* SiC (space group F-43m), Sn on Si's site at the intrinsic stacking fault on (111), charge 0: r²SCAN (VASP) (remark: not checked against measurements) ΔE_seg (site adjacent to the fault plane, nearest position, negative = segregation favored) -0.050 eV
* amorphous In2O3, O atom (bonded to 4 In; 2.67 Å from the defect) at an O vacancy holding two H (charge +2; as one H on metal and a hydroxyl; the missing O was bonded to 4 In; nearest metals In at 1.9 Å, In at 2.2 Å, In at 2.3 Å, In at 2.5 Å and In at 3.7 Å): r²SCAN (remark: not checked against measurements; a learned potential made the glass; without the cell's charged background, about 0.2 eV higher per unit of positive charge; with the core hole its sign may differ) O 1s binding energy shift in the initial-state approximation, relative to the O mean in the pristine film 0.13 eV, initial-state ΔBE(O 1s) vs. the same atom without the defect 0.30 eV
* gaseous MoOCl2, name: dichlorooxomolybdenum: ωB97M-V//ωB97X-D3(BJ) (remark: not checked against measurements) vertical ionization potential 9.66 eV, adiabatic IE 9.34 eV, electron affinity at the fixed neutral geometry 2.08 eV, adiabatic electron affinity (EA_a) 2.21 eV, vertical detachment energy of the anion 2.28 eV
* P21/c monoclinic phase of Hf0.5Zr0.5O2 with Ti dopants occupying 6.25% of cation sites, clamped to the polar phase's (001) plane at 0% biaxial strain, in its own lowest orientation, one quasi-random Hf15Zr15Ti2O64 cell: r²SCAN (remark: not checked against measurements) orientationally averaged static dielectric constant, clamped cell 20.3, clamped static out-of-plane κ for the long axis along the film normal and the 2-fold axis in the film plane 16.7, mean optical dielectric constant 4.85, lowest principal low-frequency permittivity at constant strain, electronic plus ionic 16.2, middle eigenvalue of the static dielectric tensor at fixed strain 22.2, largest principal static relative permittivity ε^S 22.6
* MoO2 adsorbed on Mo(110) with an O precoverage of 10.7 nm⁻², 1.12 nm² cell: r²SCAN+rVV10//rev-vdW-DF2 (remark: the same calculation in rev-vdW-DF2 missed its lab check on clean surfaces; the layer rearranges into a higher form than its reference, and a lower one may exist; the layer has a lower arrangement that the search missed) adsorption energy (negative values indicate binding) -4.31 eV
* ZrSiO4 (space group I41/amd), Nb on Si's site: HSE (remark: this method missed its lab check on levels) full width at half maximum of the emission band at 300 K for hole capture at charge 0 0.76 eV
* amorphous In-Zn-O with In:Zn = 1:3, Zn atom (with a share of the trapped electrons; neighbours O at 1.94 and 2.10 Å; nearest metal Zn at 2.40 Å; 4.4 Å from the defect) at an O vacancy holding one H (charge -1; as H on metal; the missing O was bonded to 2 In and 2 Zn; nearest metals Zn at 1.8 Å, In at 2.0 Å, In at 2.3 Å, Zn at 2.4 Å and Zn at 3.3 Å): r²SCAN (remark: such values missed their lab check; a learned potential made the glass; it may ionize in a larger cell; metals trap two of the electrons, and in HSE06 such forms are almost never as stable as charge +1) nuclear quadrupole coupling constant C_Q of ⁶⁷Zn 34.1 MHz, electric field gradient asymmetry parameter 0.85
* bare W(110), HfCl4 adsorbed on a full inhibitor layer of trimethoxy(propyl)silane (bound by Si(nPr)(OMe)3 → SiC5H13O2* + CH2O* + ½ H2; 2.0 per nm²), 1.48 nm² cell: r²SCAN+rVV10 d_min(Hf_molecule–O_inhibitor) 2.17 Å, height of the precursor's Hf relative to the undisturbed layer's topmost non-H atom -2.0 Å, adsorbate net charge from Bader analysis -0.15 e
* Si_2O≡Si dangling bond near the Si(001)/HfO2 interface, 0.4 Å into the Si from interface 1, the upper (001) face of Si against HfO2, total charge 0, reaction: Si• + HF → Si-F + H: HISS (remark: one path at one site in one model; the released atom ends up bonded, not free; an end point may not be fully relaxed; more than one step, with one saddle converged; the path dips below its start; the reactants have a lower arrangement; not checked against measurements) forward activation energy 0.23 eV
* β-gallium sesquioxide (space group C2/m, monoclinic), Si dopant on a Ga site (Si_Ga), tetrahedral Ga site, charge +1, no free-carrier scattering, 1e20 defects/cm³, averaged over directions: r²SCAN + T-matrix and Boltzmann transport (remark: this method missed its lab check on dopants that give free carriers; the defect's scattering is probably a little low; probably a little high, from the phonon mesh) κ_L reduction at 300 K 12 %, excess thermal resistivity at 300 K 7.1 m K/kW
* gas-phase reaction TiCl4 + H2S → TiCl3(SH) + HCl: CCSD(T)//PBE0-D3(BJ) (remark: not checked against measurements; the barrier from the reactants' complex may be much higher) enthalpy of activation at 298 K (one step, relative to separated reactants) 91.2 kJ mol⁻¹
* the reaction MoH2(Cp)* → MoH(Cp)* + H* on Si-terminated hexagonal MoSi2(10-11): harmonic transition-state theory on r²SCAN+rVV10//rev-vdW-DF2 (remark: the same calculation in rev-vdW-DF2 missed its lab check on barriers) lg(k_fwd/s⁻¹) at 200 °C 10.4, lg(k_fwd/s⁻¹) at 300 °C 10.9, lg(k_fwd/s⁻¹) at 400 °C 11.3, log10(k_rev/s⁻¹) at 300 °C, per site at unit coverages 8.5